Computed values

- CeCoSi [Pnma]: r2SCAN density 7.47 g/cm³, energy above competing phases 32 meV/atom, cohesive energy 5.07 eV/atom, states at Fermi level 0.60 per eV per atom
- Ba4AgPd2O6Br2 [I4/mmm]: r2SCAN+rVV10 density 6.66 g/cm³, energy above competing phases 81 meV/atom, cohesive energy 4.67 eV/atom, states at Fermi level 0.19 per eV per atom
- CsCuHfTe3 (cesium copper hafnium telluride) [Cmcm]: r2SCAN density 6.44 g/cm³, energy above competing phases -14 meV/atom, cohesive energy 3.90 eV/atom, states at Fermi level 0.02 per eV per atom
- Ca2Fe2O5 [P-3m1]: r2SCAN+U density 3.93 g/cm³, energy above competing phases 70 meV/atom [expt.: Ca2Fe2O5 (orthorhombic, Pnma): density = 4026 kg/m³, or 4.026 g/cm³ (X-ray density)]
- Ti3C (titanium carbide) [P-6m2]: PBEsol density 4.65 g/cm³, energy above competing phases 46 meV/atom, states at Fermi level 0.71 per eV per atom
- AcVO4 [Cmce]: r2SCAN density 5.83 g/cm³, energy above competing phases 28 meV/atom, cohesive energy 6.53 eV/atom
- Ba3V2S8 (barium vanadium sulfide) [C2/c]: r2SCAN density 3.72 g/cm³, energy above competing phases -20 meV/atom, cohesive energy 4.71 eV/atom
- Bi2SeS2 [R-3m]: r2SCAN+rVV10 density 6.85 g/cm³, energy above competing phases 42 meV/atom, cohesive energy 3.18 eV/atom
- lanthanum cobaltite [P-1]: r2SCAN+U density 7.11 g/cm³ [expt.: LaCoO3 (R-3c): density = 7.28 g/cm³ (298 K, from lattice constants)]
- Sr16Hf7TeO32 [P1]: PBE0 density 6.35 g/cm³, energy above competing phases 52 meV/atom
- intermetallic Lu3Ti2Pt3 [P63/mcm], no spin: r2SCAN density 12.91 g/cm³, cohesive energy 5.94 eV/atom, states at Fermi level 1.345 per eV per atom
- BaTeO2F4 [P1]: r2SCAN density 5.22 g/cm³, energy above competing phases 27 meV/atom, cohesive energy 4.19 eV/atom
- Sr3Bi3Ge3(OH)2Se9F [C2/m]: r2SCAN+rVV10 density 5.67 g/cm³, cohesive energy 3.80 eV/atom
- Mg2Zn3TeS4 [P21]: r2SCAN density 3.70 g/cm³, energy above competing phases 42 meV/atom, cohesive energy 3.32 eV/atom
- ordered In0.5Al0.5Se [I4/mcm]: r2SCAN+rVV10 density 4.96 g/cm³, cohesive energy 3.78 eV/atom, states at Fermi level 0.053 per eV per atom
- LaTh [P4/mmm]: r2SCAN density 9.15 g/cm³, energy above competing phases 68 meV/atom, cohesive energy 4.87 eV/atom, states at Fermi level 1.66 per eV per atom
- Li2CaMgAl2N4 [Pc]: r2SCAN density 2.79 g/cm³, energy above competing phases 64 meV/atom, cohesive energy 4.45 eV/atom
- L21 Co2HfAl: r2SCAN density 9.80 g/cm³, energy above competing phases -79 meV/atom, cohesive energy 5.41 eV/atom, states at Fermi level 0.23 per eV per atom
- cubic lanthanum aluminate [Pm-3m]: r2SCAN+rVV10 density 6.59 g/cm³, energy above competing phases -100 meV/atom, cohesive energy 6.99 eV/atom [expt.: LaAlO3 (pseudocubic perovskite, R-3c): density = 6.51 g/cm³ (single crystal, 298 K)]
- Nb5Si3 [P63/mcm]: r2SCAN density 7.02 g/cm³, energy above competing phases 107 meV/atom, cohesive energy 6.40 eV/atom, states at Fermi level 0.51 per eV per atom [expt.: density = 7.05 g/cm³ (hexagonal, stabilized by carbon, nitrogen and boron)]
- CsScHf3N5 (cesium scandium hafnium nitride) [R3m]: r2SCAN+rVV10 density 9.58 g/cm³, energy above competing phases 37 meV/atom, cohesive energy 6.69 eV/atom, states at Fermi level 0.13 per eV per atom
- Hf6Os5Ag2 [I4/mmm]: r2SCAN density 16.47 g/cm³, cohesive energy 7.08 eV/atom, states at Fermi level 0.245 per eV per atom
- Li7Pt2Ag9Sn6 [Pmm2]: r2SCAN density 8.41 g/cm³, energy above competing phases 31 meV/atom, cohesive energy 3.13 eV/atom, states at Fermi level 0.26 per eV per atom
- AgAl4 [R-3m]: r2SCAN density 4.43 g/cm³, energy above competing phases 10 meV/atom, cohesive energy 3.45 eV/atom, states at Fermi level 0.29 per eV per atom
- Au2Ti5Sn17O48 (gold titanium tin oxide) [C2]: r2SCANh density 6.76 g/cm³
- pyrite-type osmium dioxide: r2SCAN density 12.71 g/cm³, energy above competing phases 76 meV/atom, cohesive energy 5.57 eV/atom, states at Fermi level 0.43 per eV per atom [expt.: OsO2 (P42/mnm): density = 11.37 g/cm³ (single crystal), cohesive energy = 5.47 eV per atom (heats of formation)]
- aluminum molybdate [Pbcn]: r2SCAN density 3.42 g/cm³, energy above competing phases -28 meV/atom, cohesive energy 5.88 eV/atom
- MgIr2O4 (magnesium iridium oxide) [Fd-3m]: r2SCAN density 9.66 g/cm³, energy above competing phases 261 meV/atom, cohesive energy 5.10 eV/atom
- BC35N2 [Cm]: r2SCAN+rVV10 density 2.32 g/cm³, energy above competing phases 36 meV/atom, cohesive energy 7.56 eV/atom, states at Fermi level 0.04 per eV per atom
- TiTaN2 [P-6m2]: r2SCAN density 10.35 g/cm³, cohesive energy 7.04 eV/atom, states at Fermi level 0.242 per eV per atom
- InBrCl2 [C2/m]: r2SCAN+rVV10 density 3.96 g/cm³, energy above competing phases 0 meV/atom, cohesive energy 2.97 eV/atom
- Y4PtS2 (yttrium platinum sulfide) [Cmcm]: r2SCAN density 6.12 g/cm³, energy above competing phases 12 meV/atom, cohesive energy 5.73 eV/atom, states at Fermi level 0.47 per eV per atom